Computed values

Calculations on TaTiN2 (P-6) with SevenNet-0 (machine-learned potential) yield a formation energy from the elements of -1.2 eV atom⁻¹.